Simulation summary

Pd-site Li (LiPd) (4-fold site) in trigonal palladium silicide (Pd2Si) [No. 157] (1/18 substitution) was studied in r2SCAN+rVV10, where its energy of substitution equals 0.5 eV.

Ga-site Sn (SnGa) in monoclinic ordered Sc0.75Ga0.25N [No. 12] (1/4 substitution) was studied in GAM, where its energy of substitution equals 1.1 eV.

Within LDA, Ru substituting for Ti in beta-Al2TiO5 [Cmcm] (1 in 6) (remark: doubtful: it includes the strain energy of another functional's geometry) is found to have an energy of substitution of 7.8 eV.

Within PBEsol, Ga-site Al (AlGa) in D019 PuGa3 (1/18 substitution) (remark: not the ground state) is found to have an energy of substitution of 0.2 eV.

Ag-site Au (AuAg) in orthorhombic silver tantalum sulfide (AgTaS3) [No. 63] (1/6 substitution) was studied in PET-OMat-S (machine-learned potential), where its energy of substitution equals 0.3 eV.

Within PET-OMat-S+D3(BJ) (machine-learned potential), Br substituting for I in ZrVI6 [P-31m] (1 in 18) (remark: not the ground state) is found to have an energy of substitution of -0.5 eV.

Cd substituting for In in AuAg2In [I-4m2] (1 in 8) was studied in r2SCAN+D3(BJ) (remark: doubtful: it includes the strain energy of another functional's geometry), where its energy of substitution equals -0.1 eV.

Within LAK, S-site I (IS) in rhombohedral ordered Mg0.5Hg0.5S [No. 166] (1/14 substitution) (remark: doubtful: it includes the strain energy of another functional's geometry) is found to have an energy of substitution of 1.6 eV.

Within r2SCAN, Br substituting for Se in a sheet of PtSSe (1 in 12) is found to have an energy of substitution of 1.0 eV.

Ge-site Ga (GaGe) (next to 1 S and 5 Te) in monoclinic Ge6SSeTe4 [No. 6] (1/24 substitution) was studied in vdW-DF2 (remark: doubtful: it relaxed to a cell whose proportions differ from the given one's by over 8%), where its energy of substitution equals 0.0 eV.

Nb-site Ca (CaNb) (site 2 of 2) in hexagonal niobium selenide (NbSe2) [No. 194] (1/12 substitution) was studied in rVV10, where its energy of substitution equals 0.4 eV.

Te-site Se (SeTe) (site 1 of 2) in monoclinic Cu2ZnSiSTe3 [No. 8] (1/12 substitution) was studied in PBEsol, where its energy of substitution equals -0.3 eV.

Within PBEsol, Nb-site Ti (TiNb) in trigonal hafnium niobium carbide (HfNb2C3) [No. 164] (1/8 substitution) is found to have an energy of substitution of -0.6 eV.

S-site P (PS) in tetragonal Ag2CuSbS4 [No. 121] (1/16 substitution) was studied in SevenNet-l3i5 (machine-learned potential), where its energy of substitution equals 0.8 eV.

Within OFR2, V substituting for Si in TaSi2 [P3212] (1 in 18) (remark: doubtful: it includes the strain energy of another functional's geometry) is found to have an energy of substitution of 1.3 eV.

Si-site Ru (RuSi) (site 1 of 3) in β′-Mg9Si5 (1/10 substitution) was studied in r2SCAN+D3(BJ), where its energy of substitution equals 2.0 eV.

Sr substituting for W in WP2 [Cmc21] (1 in 12) was studied in r2SCAN, where its energy of substitution equals 3.1 eV.

Ir-site Fe (FeIr) (site 1 of 3) in orthorhombic lanthanum iridium rhodium germanide (La2Ir4RhGe3) [No. 21] (1/12 substitution) was studied in PBEsol (remark: doubtful: it relaxed to a cell whose proportions differ from the given one's by over 8%), where its energy of substitution equals 1.0 eV.

Within HSE06, Sc-site Nb (NbSc) (site 1 of 2) in hexagonal scandium indium tin carbide (Sc4InSnC2) [No. 187] (1/16 substitution) is found to have an energy of substitution of 0.4 eV.

Al-site Fe (FeAl) in 2H delafossite CuAlO2 (1/8 substitution) was studied in r2SCAN, where its energy of substitution equals 4.6 eV.

Zr substituting for Am in AmSb [R-3m] (1 in 14) was studied in PBEsol, where its energy of substitution equals 0.0 eV.

Si-site Ga (GaSi) in trigonal Mg2SiO4 [No. 164] (1/6 substitution) was studied in SevenNet-l3i5 (machine-learned potential), where its energy of substitution equals 4.6 eV.

Within PET-OMat-S (machine-learned potential), Hg substituting for Al (site 2 of 3) in La2PtCu3Al4 [C222] (1 in 12) is found to have an energy of substitution of 0.7 eV.

In-site Ir (IrIn) (site 2 of 2) in ε-InSe (1/16 substitution) was studied in rVV10 (remark: doubtful), where its energy of substitution equals 2.4 eV.

Zr-site Nb (NbZr) in cubic ZrC (1/16 substitution) was studied in rev-vdW-DF2 (remark: doubtful: it includes the strain energy of another functional's geometry), where its energy of substitution equals 0.5 eV.

Within HSE06, Al-site In (InAl) (7-fold site) in monoclinic Sr3Au2Al7 intermetallic [No. 12] (1/21 substitution) (remark: doubtful: it includes the strain energy of another functional's geometry) is found to have an energy of substitution of 0.0 eV.

Within vdW-DF-cx, As-site Cl (ClAs) (8-fold site) in monoclinic tungsten arsenide (WAs2) [No. 12] (1/24 substitution) (remark: doubtful: it includes the strain energy of another functional's geometry) is found to have an energy of substitution of 0.9 eV.

Within MACE-MPA-0 (machine-learned potential), N-site As (AsN) (site 2 of 5) in rhombohedral ordered Hf0.6Zr0.2Ti0.2N [No. 160] (1/20 substitution) is found to have an energy of substitution of 4.8 eV.

Ga-site Al (AlGa) in tetragonal lithium zinc gallium selenide (LiZn2GaSe4) [No. 121] (1/4 substitution) was studied in r2SCAN, where its energy of substitution equals -0.8 eV.

Within r2SCAN, Ge-site Pb (PbGe) in stannite Cu2ZnGeTe4 (1/4 substitution) is found to have an energy of substitution of 0.0 eV.

Within PBEsol, Nb-site Mo (MoNb) in trigonal Ta2NbCN2 [No. 156] (1/4 substitution) is found to have an energy of substitution of 0.4 eV.

S-site Cl (ClS) (site 3 of 3) in trigonal ZrSn2S3Se3 [No. 156] (1/12 substitution) was studied in r2SCAN (remark: doubtful: it includes the strain energy of another functional's geometry), where its energy of substitution equals -0.3 eV.